Computed values

Task: estimate the PBEsol result for polar orthorhombic (Pca21) Hf0.5Zr0.5O2 with Y on 6.25% of the cation sites and compensating vacancies on 1.56% of the O sites ((001) film at -2% biaxial strain, one quasi-random Hf15Zr15Y2O63 cell, uniform polarization reversal with oxygen crossing the cation planes, through Pbcm) (remark: the same calculation in r2SCAN+rVV10 missed its lab check; real films switch at far lower fields).
Answer: intrinsic coercive field from the maximum slope of the switching path, forward 17.8 MV/cm and intrinsic coercive field from the maximum slope of the switching path, backward 16.7 MV/cm

Q: What does r2SCAN molecular dynamics give for the recoil ejection of SiF from the surface of H-terminated Si(100)-(2×1) (initially one H per dimer atom) with 3.4 H atoms per nm² replaced by F (recoil: 8.689 eV to whole SiF, direction: outward normal, Si-Si bonds to surface: 3, depth of group's Si below highest atom: 1.51 Å, cell: 1.18 nm², temperature: 0 K, one trajectory)?
A: The magnetization integrated over the atomic spheres of the SiF at 8.8 fs is 0.00 μ_B, the magnetization integrated over the atomic spheres of the SiF at 19.3 fs is 0.00 μ_B, the magnetization integrated over the atomic spheres of the SiF at 29.8 fs is 0.16 μ_B, the magnetization integrated over the atomic spheres of the SiF at 44.8 fs is 0.00 μ_B, the magnetization integrated over the atomic spheres of the SiF at 61.3 fs is 0.00 μ_B and the magnetization integrated over the atomic spheres of the SiF at 79.3 fs is 0.00 μ_B.

Q: What does rev-vdW-DF2 give for CH3C(O)NCH* dissociation into CH3C(O)N* and CH* on Ni(111) (remark: not checked against measurements)?
A: The reaction energy with each species adsorbed separately is -0.42 eV.

Task: estimate the r2SCAN+rVV10 with PBEsol's Born charges and ε∞ result for r-TiO2 (rutile phase) ((110) film strained 25% of the way to the lattice of RhO2, space group Ima2, the ideal rutile cell's axes a ≤ b, single domain at 0 K and fixed strain) (remark: this method missed its lab check; its symmetry isn't settled; undoped rutile TiO2 comes out much too soft).
Answer: cross-plane relative permittivity εr from the D–E chord between ±1 MV/cm 229, induced polarization along the film normal at E = 1 MV/cm 20.18 μC cm⁻² and dielectric energy storage density under a field of 1 MV/cm perpendicular to the film 7.78 J/cm³

Task: estimate the PBE0-D3(BJ)//ωB97X-D3(BJ) result for the gas-phase dissociative ionization e⁻ + Si(CH2SiMe3)(OMe)3 → Si(CH2SiMe3)(OMe)2⁺ + OCH3 + 2 e⁻ (remark: not checked against measurements).
Answer: 0 K thermochemical threshold energy 10.52 eV

Task: estimate the r2SCAN+rVV10 on rescaled PBEsol geometries result for a kink site along a close-packed A-type step edge (square microfacet) on the (111) face of cubic Pt [Fm-3m] (from the unreconstructed (15 13 23) vicinal surface, kink spacing 12.5 Å, terrace width 9.1 Å) (remark: this method missed its lab check; not converged with the slab's thickness or the k-mesh).
Answer: energy cost of forming a single kink 181 meV, estimated mean kink–kink distance for noninteracting thermal kinks at T = 25 °C 160 nm, estimated mean kink–kink distance for noninteracting thermal kinks at T = 200 °C 12 nm and estimated mean kink–kink distance for noninteracting thermal kinks at T = 400 °C 3.4 nm

Q: What does RPBE ΔSCF on r2SCAN+rVV10 geometries give for an F atom (in F5Mo; bonded to Mo; one of 3 alike) of the adsorbed product of the step MoF6 → MoF5* + F* on pristine iridium (111) substrate (surface coverage 0.98 nm⁻²) (remark: its lab check passed, but had no case like this; the product may have lower forms)?
A: The Fermi-referenced F 1s XPS binding energy calibrated to a single measured peak is 683.66 eV.

Q: What does B3LYP-D4/C-PCM give for the first transition state in the aqueous cleavage of the Si-O bond of Si(OH)3-OSiH3 (a cluster model of SiO2) by HF2⁻ with NH4⁺ (3 further explicit waters, etchant at 1 mol/L, its parts already together, associative path; at this point: Si-F forms)?
A: The internuclear distance of the scissile Si–O bond to the leaving group is 1.680 Å, the modulus of the imaginary frequency ωi is 154 cm-1, the length of the partially formed Si-F bond is 2.207 Å and the entering group–reaction centre–leaving group angle is 175 degrees.

Task: estimate the CCSD(T)//ωB97X-D3(BJ) result for the gas-phase dissociation BMe(AsH3) → BMe + AsH3 (remark: not checked against measurements; a ground state's spin is unsure).
Answer: D_0 0.01 eV

Task: estimate the r2SCAN+rVV10 result for P21/c Hf0.5Zr0.5O2 with 6.25% of the cations replaced by Si (coherent with the (001) plane of the polar phase at 0% biaxial strain, in its own most stable orientation, one SQS supercell (Hf15Zr15Si2O64)) (remark: the monoclinic phase is strongly distorted).
Answer: Si effective coordination number 4.6, mean bond length around Si 1.734 Å, Hf effective coordination number 6.5, mean bond length around Hf 2.110 Å, Zr effective coordination number 6.5 and mean bond length around Zr 2.120 Å

Task: estimate the PBEsol + dilute-defect thermodynamics with r2SCAN vibrations result for Ru on Si's site in Ru2Si [Pnma] (remark: not checked against measurements).
Answer: log10 of the equilibrium defect site fraction (per lattice site) at 400 °C, on-stoichiometry -7.3, base-10 logarithm of the equilibrium number of defects per lattice site at 400 °C in off-stoichiometric material with 0.2 at.% excess ruthenium -2.7 and base-10 logarithm of the equilibrium number of defects per lattice site at 400 °C in off-stoichiometric material with 0.2 at.% excess silicon -12.0

Q: What does r2SCAN give for an O atom (neighbours Ga at 1.88 Å (which has 4 O), Zn at 1.94 Å (4 O), In at 2.33 Å (5 O); 1.53 Å from the defect) at an O vacancy (charge +2; the missing O was bonded to 2 In, 1 Ga and 1 Zn; nearest metals Ga at 1.7 Å, Zn at 2.1 Å, In at 2.4 Å, In at 2.5 Å and In at 3.5 Å) in amorphous In-Ga-Zn oxide (In:Ga:Zn = 2:3:1) (remark: such values missed their lab check; a learned potential made the glass; includes a lasting rearrangement of the glass)?
A: The C_Q (e²qQ/h) of ¹⁷O is 3.91 MHz and the asymmetry parameter of the nuclear quadrupole interaction is 0.78.